First-principles data

We ran r2SCAN+U on K₄NpPu₃O₁₂ (space group C2/m) and found that its cell volume per atom is 15.6 A^3/atom.

We ran r2SCAN+rVV10 on InGeF₃ (space group Cm) and found that its principal EFG component Vzz at the In site is -10.2 ×10²¹ V/m², its In-site field-gradient asymmetry parameter is 0.39, its magnitude of the In quadrupole coupling constant is 190 MHz, its highest nuclear quadrupole resonance frequency of indium is 31.3 MHz, its principal EFG component Vzz at the Ge site is -18.6 ×10²¹ V/m² and its Ge-site field-gradient asymmetry parameter is 0.13.

When CsRb₃Cu₂As₂ (space group Pm) is calculated with r2SCAN+rVV10, the cell volume per atom is 31.1 A^3/atom.

When RbSb₃Se₅ (space group Pnma) is calculated with r2SCAN+rVV10, the average electron effective mass is 0.35 m₀.

When BaYCuSi3 (space group Fmmm) is calculated with DFT-r2SCAN, the number of electrons in occupied 3p states per Si atom is 3.3 and the band center ε_3p − EF of occupied Si states is -3.27 eV.

When ScCr₂B₂ (space group I4/mmm) is calculated with DFT-r2SCAN, the free-carrier plasma energy without interband screening is 4.40 eV, the minimum unscreened plasma energy over polarizations is 3.39 eV, the energy of the lowest-lying plasmon is 12.10 eV, the opaque-surface solar absorptance α_sol is 42 %, the luminous transmittance T_lum for a 10 nm thin film is 14 % and the width of the photon-energy range with hyperbolic dispersion is 0.00 eV.

We ran r2SCAN+rVV10 on La3AsTe6 (space group Cmc21) and found that its VB1–VB2 splitting is 0.00 eV.

When Rb₂CdI₂Cl₂ (space group Ama2) is calculated with r2SCAN+rVV10, the ΔEf is -1.62 eV atom⁻¹.

When La₂Ir₄ZnGe₃ (space group P4̄m2) is calculated with DFT-r2SCAN, the 400–700 nm absorption cross section per volume of a sphere in water in the small-particle limit is 14 μm²/μm³ and the 700–1350 nm absorption cross section per volume of a sphere in water in the small-particle limit is 4.9 μm²/μm³.

When YScHg (space group P2₁/m) is calculated with DFT-r2SCAN, the cell volume per atom is 25.4 A^3/atom.

We ran DFT-r2SCAN on MgGa (space group Pmma) and found that its imaginary part of the dielectric constant due to interband transitions at 3 eV is 18 and its imaginary part of the dielectric constant due to interband transitions at 5 eV is 1.9.

When Mn₇Sb₁₀O₁₈Br₈ (space group P1̄) is calculated with r2SCAN+U+rVV10, the number of electrons in occupied 2p states per O atom is 5.1, the barycentre of the filled part of the O 2p band referenced to the valence band edge Ev is -3.98 eV, the number of electrons in occupied 4p states per Br atom is 5.6 and the barycentre of the filled part of the Br 4p band referenced to the valence band edge Ev is -2.41 eV.

When HfZrSnN (space group P6̄m2) is calculated with DFT-r2SCAN, the C11 is 243 GPa, the C12 is 84.8 GPa, the C13 is 118 GPa, the C33 is 263 GPa and the C44 is 94.6 GPa.

We ran DFT-r2SCAN on SrCa₂Ga₃ (space group Cmmm) and found that its imaginary part of the dielectric constant due to interband transitions at 0.5 eV is 17, its imaginary part of the dielectric constant due to interband transitions at 0.75 eV is 15, its imaginary part of the dielectric constant due to interband transitions at 1 eV is 15, its imaginary part of the dielectric constant due to interband transitions at 1.25 eV is 20, its imaginary part of the dielectric constant due to interband transitions at 1.5 eV is 20 and its imaginary part of the dielectric constant due to interband transitions at 2 eV is 10.

When α-KMo₂O₂(PO₄)(P₂O₇) is calculated with r2SCAN+U, the ⟨μ_spin(Mo)⟩ including induced moments is 1 μ_B.

We ran DFT-r2SCAN on YSc₂Al₂ (space group P4/mbm) and found that its net magnetic moment μ is 0.00 μ_B/atom.

We ran DFT-r2SCAN on Cr₂FeIr₈ (space group C2/m) and found that its number of electrons in occupied 3d states per Cr atom is 5.0, its band center ε_3d − EF of occupied Cr states is -2.35 eV, its number of electrons in occupied 3d states per Fe atom is 6.5, its band center ε_3d − EF of occupied Fe states is -3.58 eV, its number of electrons in occupied 5d states per Ir atom is 7.9 and its band center ε_5d − EF of occupied Ir states is -3.70 eV.

When rhombohedral graphite (carbon) (space group R3̄m) is calculated with r2SCAN+rVV10, the number of electrons in occupied 2p states per C atom is 2.9 and the band center ε_2p − EF of occupied C states is -7.15 eV.

When Ge₂Ta₂O₈(SO₄) (space group Cc) is calculated with DFT-r2SCAN, the number of electrons in occupied 3p states per S atom is 1.2, the barycentre of the filled part of the S 3p band referenced to the valence band edge Ev is -6.86 eV, the number of electrons in occupied 2p states per O atom is 4.9 and the barycentre of the filled part of the O 2p band referenced to the valence band edge Ev is -2.57 eV.

We ran DFT-r2SCAN on Hf₂Ni₃Rh₃ (space group Pmmm) and found that its N(EF) is 0.42 per eV per atom.

We ran DFT-r2SCAN on Ca₅(PO₄)₃ (space group P6₃/m) and found that its calculated VBM–CBM gap is 0.00 eV.

When zirconium triselenide (space group Cmcm) is calculated with r2SCAN+rVV10, the Se–Se nearest-neighbor distance is 2.35 Å and the NN Zr–Se separation is 2.73 Å.

When RhIr4 (space group I4/m) is calculated with DFT-r2SCAN, the ρλ product along the least favorable axis is 4.36 ×10⁻¹⁶ Ω m².

When Sr₄Fe₃IrO₁₂ (space group P4/m) is calculated with r2SCAN+U, the electron effective mass mn* (density of states) is 0.93 m₀, the effective conduction band density of states (300 K) is 2.3e+19 cm⁻³, the ΔE to next CB (same spin) is 1.68 eV, the energy offset to the CBM of the other spin channel is 0.14 eV, the mh* is 0.82 m₀ and the hole DOS mass mdh is 1.1 m₀.